First-principles data

formula & symmetry & theory & calculated band-gap energy [eV] & experiment \\
\hline
Li$_2$Sn$_3$O$_7$ & C2 & r2SCAN+rVV10 & 2.45 & - \\
CaMgTeSe & P21/m & an optimally tuned hybrid with spin-orbit coupling & 2.88 & - \\
As$_2$O$_3$ & R$\bar{3}$c & HSE06 & 4.10 & As2O3 (phase not stated): band gap = 4.0 eV (approximate value) \\
CmZnPO & R$\bar{3}$m & r2SCAN & 1.22 & - \\
tetragonal CaTiO$_3$ & I4/mcm & HSE06 & 3.84 & CaTiO3 (orthorhombic, Pnma): band gap = 3.6 eV \\
Sr6ScAl(BO3)6 & R-3 & HSE06 & 6.89 & - \\
AgMg6AlSn8(BO3)16 & R-3 & DD-r2SCANH with spin-orbit coupling & 4.60 & - \\
PbZn$_8$Ge$_3$O$_{16}$ & P2 & HSE06 & 2.95 & - \\